PET-OMat-S (machine-learned potential) predicts that NbW3C4 (Imm2) has an energy of formation of -0.20 eV per atom. LAK gives Ag<sub>3</sub>PS<sub>4</sub> (Pmn2<sub>1</sub>) (remark: doubtful: it includes the strain energy of another functional's geometry) an energy of formation of -0.36 eV per atom. MACE-MPA-0 (machine-learned potential) gives ordered Mg<sub>2</sub>Ge<sub>0.5</sub>Si<sub>0.5</sub>O<sub>4</sub> (P3m1) an energy of formation of -2.67 eV per atom. DFT (LDA) predicts that a sheet of BN (P-6m2) (1 layer) has an energy of formation of -1.48 eV per atom.